First-principles data

Crystal  System  Method  Remark  Lower limit of log10 of the uptake rate on TiSi2(001) over that on HfO2 at 350 °C  Upper limit of log10 of the uptake rate on TiSi2(001) over that on HfO2 at 350 °C
bare C54-TiSi2(001) versus amorphous HfO2 with 6.7 OH per nm²  initial uptake of tetrakis(dimethylamido)hafnium after the inhibitor butylphosphonic acid (100 Pa; a layer with a one-molecule gap in each cell wherever it stays), precursor at 10 Pa  transition-state theory on r²SCAN+rVV10 (no better than guessing on published processes)  this method missed its lab check on sticking probabilities; first steps on ideal surfaces, not a film's selectivity; one patch of a glass that a learned potential made; the limits are for a further step that takes 1 s or no time; the slab has a lower form; this approach missed its lab check on selectivity; uptake on HfO2 may be too high; uptake on TiSi2(001) is rough  -7.0  -4.6